When S migration by the interstitial mechanism in RhSi (Pnma) (on the way S takes a site of Si and pushes that atom out, at the highest saddle for diffusion in three dimensions, S next to 5 Rh and 3 Si) is calculated with r2SCAN meta-GGA, the vibrational energy ħω of S in the fixed host (lower of two modes across the path) is 37 meV and the vibrational energy ħω of S in the fixed host (higher of two modes across the path) is 56 meV.
When sulfur in an interstitial position in molybdenum mononitride (MoN) (Pnma) (another low-energy configuration, substitutional S on the N sublattice with the ejected N left off-lattice, S with 6 Mo and 6 N neighbors and 0.06 Å from the closest N site of the perfect crystal) is calculated with r2SCAN meta-GGA, the vibrational energy ħω of S in the fixed host (lowest of three modes) is 49 meV, the vibrational energy ħω of S in the fixed host (middle of three modes) is 56 meV and the vibrational energy ħω of S in the fixed host (highest of three modes) is 58 meV.